Calculated properties

crystal, space group, system, theory, remark, result
Au (gold), #139, "(001) surface plane, 8.6 Å slab", DFT-PBEsol, doubtful, mean nearest-neighbor separation 2.787 Å; shortest interatomic distance 2.771 Å
TiSi (titanium monosilicide), #65, "(100) surface plane, 7.3 Å slab", DFT-PBE, -, mean nearest-neighbor separation 2.629 Å; film thickness measured between the outermost atomic centers 5.504 Å; shortest interatomic distance 2.595 Å
HfSe, -, "(112̄0) thin film, t ≈ 9 Å, outermost Se atoms replaced with Te", DFT-PBEsol, -, mean nearest-neighbor separation 2.698 Å; thickness between the outermost atoms 8.100 Å; nearest-neighbour distance from a substitution site to the rest of the slab 2.855 Å
orthorhombic MgSiN2, Pna21, "(100) surface, 5.3 Å film", DFT-PBE, -, mean nearest-neighbor separation 1.750 Å; film thickness measured between the outermost atomic centers 3.555 Å; shortest interatomic distance 1.656 Å
Al2O3, R-3, "(11-20) surface, 9.6 Å film", DFT-PBEsol, -, mean nearest-neighbor separation 1.824 Å; film thickness measured between the outermost atomic centers 9.130 Å; shortest interatomic distance 1.721 Å
InBi (indium monobismuthide), #129, "(100) surface plane, 7.3 Å slab", DFT-PBEsol, -, mean nearest-neighbor separation 3.239 Å; film thickness measured between the outermost atomic centers 4.878 Å; shortest interatomic distance 3.170 Å
(100)-oriented NiLiP surface, #129, 3.7 Å slab, DFT-PBE, -, mean nearest-neighbor separation 2.246 Å; film thickness measured between the outermost atomic centers 1.934 Å; shortest interatomic distance 2.137 Å
Ni2GeSi, P21/m, "(010) surface, 6.8 Å film", DFT-PBE, -, mean nearest-neighbor separation 2.285 Å; film thickness measured between the outermost atomic centers 5.280 Å; shortest interatomic distance 2.252 Å
Ta2PdS6, C2/m, "sheet, 2 layers", rev-vdW-DF2, -, mean nearest-neighbor separation 2.411 Å; thickness between the outermost atoms 9.520 Å; average interlayer spacing 5.863 Å
(010)-oriented Al₂Fe₃Si₃ surface, #2, 11.8 Å slab, DFT-PBEsol, -, mean nearest-neighbor separation 2.278 Å; film thickness measured between the outermost atomic centers 10.51 Å; shortest interatomic distance 2.200 Å
ZrPbS₂F₂, #99, "nanosheet, 1L", PBE+D3(BJ), -, mean nearest-neighbor separation 2.423 Å; thickness between the outermost atoms 4.853 Å; cell parameter a 3.699 Å
(010)-oriented Pt2Mo-type Ni₂V surface, -, 5.3 Å slab, DFT-PBEsol, -, mean nearest-neighbor separation 2.459 Å; film thickness measured between the outermost atomic centers 3.486 Å; shortest interatomic distance 2.440 Å
(110)-oriented AlCuCo surface, #216, 9.7 Å slab, DFT-PBEsol, -, mean nearest-neighbor separation 2.336 Å; film thickness measured between the outermost atomic centers 8.600 Å; shortest interatomic distance 2.274 Å
(112̄0)-oriented γ-molybdenum monocarbide surface, -, 10.2 Å slab, DFT-PBE, -, mean nearest-neighbor separation 2.137 Å; film thickness measured between the outermost atomic centers 8.562 Å; shortest interatomic distance 2.032 Å
(101̄0)-oriented w-boron nitride surface, #186, 6.6 Å slab, DFT-PBE, -, mean nearest-neighbor separation 1.423 Å; film thickness measured between the outermost atomic centers 8.201 Å; shortest interatomic distance 1.423 Å
(100)-oriented SnGa surface, #119, 16.6 Å slab, DFT-PBE, -, mean nearest-neighbor separation 2.932 Å; film thickness measured between the outermost atomic centers 14.53 Å; shortest interatomic distance 2.901 Å